Relaxed structures from a DFT study of the reaction PH3(g) → PH2* + H* (dissociative adsorption) at neighbouring atoms of two dimers in one row (bare Ge and bare Ge) on clean Si(001)-2×1

They can include metastable forms and reference structures, such as a clean host or a free molecule. Learned potentials proposed many of the starting structures, and made any amorphous part.

A slab (Ge2H37PSi110), relaxed in r2SCAN+rVV10 with the first 64 atoms held:
150
Lattice="15.3748 0 0 0 15.3748 0 0 0 25" pbc="T T F"
H 1.922 0.789 6
H 5.766 0.789 6
H 9.609 0.789 6
H 13.453 0.789 6
H 1.922 3.055 6
H 5.766 3.055 6
H 9.609 3.055 6
H 13.453 3.055 6
H 1.922 4.633 6
H 5.766 4.633 6
H 9.609 4.633 6
H 13.453 4.633 6
H 1.922 6.899 6
H 5.766 6.899 6
H 9.609 6.899 6
H 13.453 6.899 6
H 1.922 8.476 6
H 5.766 8.476 6
H 9.609 8.476 6
H 13.453 8.476 6
H 1.922 10.742 6
H 5.766 10.742 6
H 9.609 10.742 6
H 13.453 10.742 6
H 1.922 12.32 6
H 5.766 12.32 6
H 9.609 12.32 6
H 13.453 12.32 6
H 1.922 14.586 6
H 5.766 14.586 6
H 9.609 14.586 6
H 13.453 14.586 6
Si 1.922 1.922 6.968
Si 5.766 1.922 6.968
Si 9.609 1.922 6.968
Si 13.453 1.922 6.968
Si 1.922 5.766 6.968
Si 5.766 5.766 6.968
Si 9.609 5.766 6.968
Si 13.453 5.766 6.968
Si 1.922 9.609 6.968
Si 5.766 9.609 6.968
Si 9.609 9.609 6.968
Si 13.453 9.609 6.968
Si 1.922 13.453 6.968
Si 5.766 13.453 6.968
Si 9.609 13.453 6.968
Si 13.453 13.453 6.968
Si 0 1.922 8.327
Si 3.844 1.922 8.327
Si 7.687 1.922 8.327
Si 11.531 1.922 8.327
Si 0 5.766 8.327
Si 3.844 5.766 8.327
Si 7.687 5.766 8.327
Si 11.531 5.766 8.327
Si 0 9.609 8.327
Si 3.844 9.609 8.327
Si 7.687 9.609 8.327
Si 11.531 9.609 8.327
Si 0 13.453 8.327
Si 3.844 13.453 8.327
Si 7.687 13.453 8.327
Si 11.531 13.453 8.327
Si 3.892 0.001 9.674
Si 7.651 -0.001 9.68
Si 11.567 0.002 9.693
Si 15.344 0.002 9.69
Si 3.874 3.841 9.69
Si 7.654 3.842 9.696
Si 11.568 3.844 9.68
Si 15.325 3.843 9.676
Si 3.891 7.687 9.673
Si 7.657 7.69 9.677
Si 11.576 7.687 9.689
Si 15.344 7.686 9.69
Si 3.874 11.532 9.691
Si 7.643 11.531 9.69
Si 11.56 11.529 9.678
Si 15.326 11.531 9.674
Si 1.943 0 10.94
Si 1.901 3.843 10.941
Si 1.943 7.687 10.939
Si 9.611 7.697 10.946
Si 1.9 11.531 10.94
Si 9.608 11.52 10.948
Si 9.622 3.847 10.959
Si 9.602 15.371 10.954
Si 5.769 -0.001 11.128
Si 13.458 0.009 11.147
Si 5.759 3.834 11.146
Si 13.448 3.846 11.131
Si 5.773 7.688 11.12
Si 13.444 11.529 11.121
Si 13.463 7.681 11.152
Si 5.756 11.537 11.152
Si 1.922 1.921 12.269
Si 9.609 1.92 12.29
Si 1.92 5.766 12.267
Si 9.64 5.778 12.265
Si 1.921 9.609 12.266
Si 9.609 9.607 12.276
Si 9.579 13.443 12.263
Si 1.923 13.453 12.267
Si 5.749 5.769 12.528
Si 5.756 9.598 12.538
Si 13.456 9.619 12.538
Si 13.465 13.449 12.529
Si 5.764 1.907 12.553
Si 13.452 1.935 12.554
Si 13.445 5.752 12.557
Si 5.769 13.47 12.554
Si 7.788 5.782 13.746
Si 3.737 1.807 13.804
Si 7.784 1.799 13.824
Si 0.107 2.037 13.804
Si 11.432 2.039 13.826
Si 0.103 5.652 13.802
Si 11.41 5.707 13.803
Si 3.735 5.877 13.8
Si 3.736 9.5 13.8
Si 7.792 9.601 13.76
Si 11.423 9.614 13.775
Si 0.104 9.717 13.798
Si 0.106 13.343 13.799
Si 11.428 13.415 13.757
Si 7.805 13.543 13.786
Si 3.738 13.566 13.802
Si 0.983 0.002 14.534
Si 10.507 0.031 14.547
Si 2.862 3.842 14.533
Si 8.71 3.801 14.537
Si 0.985 7.685 14.532
Si 2.86 11.534 14.534
Ge 8.44 7.685 15.045
Si 10.884 7.672 14.994
Si 10.798 11.524 15.009
Ge 8.348 11.558 15.019
Si 10.921 3.87 15.245
Si 8.291 15.352 15.248
Si 0.64 3.845 15.265
Si 3.21 7.689 15.263
Si 0.634 11.53 15.255
Si 3.205 15.373 15.267
H 11.423 7.691 16.385
H 11.353 11.552 16.393
H 7.855 7.649 16.461
H 6.186 11.623 16.789
P 7.531 11.406 17.202
H 7.742 12.787 17.472

A slab (Ge2H35PSi110), relaxed in r2SCAN+rVV10 with the first 64 atoms held:
148
Lattice="15.3748 0 0 0 15.3748 0 0 0 25" pbc="T T F"
H 1.922 0.789 6
H 5.766 0.789 6
H 9.609 0.789 6
H 13.453 0.789 6
H 1.922 3.055 6
H 5.766 3.055 6
H 9.609 3.055 6
H 13.453 3.055 6
H 1.922 4.633 6
H 5.766 4.633 6
H 9.609 4.633 6
H 13.453 4.633 6
H 1.922 6.899 6
H 5.766 6.899 6
H 9.609 6.899 6
H 13.453 6.899 6
H 1.922 8.476 6
H 5.766 8.476 6
H 9.609 8.476 6
H 13.453 8.476 6
H 1.922 10.742 6
H 5.766 10.742 6
H 9.609 10.742 6
H 13.453 10.742 6
H 1.922 12.32 6
H 5.766 12.32 6
H 9.609 12.32 6
H 13.453 12.32 6
H 1.922 14.586 6
H 5.766 14.586 6
H 9.609 14.586 6
H 13.453 14.586 6
Si 1.922 1.922 6.968
Si 5.766 1.922 6.968
Si 9.609 1.922 6.968
Si 13.453 1.922 6.968
Si 1.922 5.766 6.968
Si 5.766 5.766 6.968
Si 9.609 5.766 6.968
Si 13.453 5.766 6.968
Si 1.922 9.609 6.968
Si 5.766 9.609 6.968
Si 9.609 9.609 6.968
Si 13.453 9.609 6.968
Si 1.922 13.453 6.968
Si 5.766 13.453 6.968
Si 9.609 13.453 6.968
Si 13.453 13.453 6.968
Si 0 1.922 8.327
Si 3.844 1.922 8.327
Si 7.687 1.922 8.327
Si 11.531 1.922 8.327
Si 0 5.766 8.327
Si 3.844 5.766 8.327
Si 7.687 5.766 8.327
Si 11.531 5.766 8.327
Si 0 9.609 8.327
Si 3.844 9.609 8.327
Si 7.687 9.609 8.327
Si 11.531 9.609 8.327
Si 0 13.453 8.327
Si 3.844 13.453 8.327
Si 7.687 13.453 8.327
Si 11.531 13.453 8.327
Si 3.89 0.001 9.673
Si 11.567 0.002 9.692
Si 15.345 0.002 9.689
Si 3.872 3.841 9.688
Si 7.651 3.843 9.693
Si 11.566 3.844 9.68
Si 15.325 3.843 9.675
Si 3.892 7.687 9.672
Si 7.662 7.691 9.682
Si 11.575 7.688 9.691
Si 15.345 7.686 9.689
Si 3.876 11.533 9.689
Si 7.647 11.531 9.694
Si 11.559 11.529 9.68
Si 15.328 11.531 9.673
Si 7.649 15.373 9.677
Si 1.942 0 10.94
Si 9.599 -0.001 10.95
Si 1.9 3.842 10.94
Si 1.944 7.686 10.938
Si 1.902 11.531 10.938
Si 9.617 3.851 10.957
Si 9.616 7.703 10.957
Si 9.611 11.525 10.96
Si 5.766 -0.001 11.125
Si 13.459 0.009 11.145
Si 5.756 3.832 11.144
Si 13.447 3.843 11.128
Si 5.773 7.687 11.119
Si 13.446 11.53 11.119
Si 13.464 7.679 11.15
Si 5.756 11.538 11.152
Si 1.92 1.921 12.269
Si 9.603 1.923 12.281
Si 1.921 5.765 12.266
Si 9.636 5.78 12.27
Si 1.923 9.609 12.264
Si 9.605 9.614 12.298
Si 1.923 13.452 12.266
Si 9.574 13.452 12.271
Si 5.746 5.766 12.525
Si 5.752 9.598 12.535
Si 13.47 9.618 12.533
Si 13.472 13.448 12.527
Si 5.763 1.907 12.551
Si 13.452 1.933 12.552
Si 13.45 5.749 12.553
Si 5.767 13.472 12.552
Si 7.781 5.775 13.745
Si 3.736 1.806 13.803
Si 7.782 1.792 13.82
Si 0.105 2.034 13.804
Si 11.426 2.029 13.811
Si 0.106 5.652 13.8
Si 11.421 5.687 13.798
Si 3.735 5.875 13.8
Si 3.735 9.497 13.799
Si 7.778 9.601 13.767
Si 11.452 9.611 13.783
Si 0.112 9.719 13.798
Si 0.11 13.341 13.8
Si 11.442 13.414 13.759
Si 3.738 13.566 13.801
Si 7.798 13.554 13.789
Si 0.981 0.001 14.536
Si 10.504 0.021 14.539
Si 2.862 3.841 14.534
Si 8.704 3.795 14.532
Si 0.985 7.684 14.532
Si 2.86 11.533 14.53
Si 10.867 7.661 14.935
Ge 8.432 7.68 15.04
Si 10.776 11.525 14.961
Ge 8.325 11.564 15.018
Si 10.916 3.853 15.237
Si 0.64 3.844 15.263
Si 3.21 7.687 15.261
Si 0.637 11.529 15.26
Si 3.203 15.372 15.264
Si 8.288 15.355 15.259
H 7.871 7.641 16.465
H 6.182 11.617 16.806
P 7.533 11.421 17.21
H 7.729 12.808 17.462
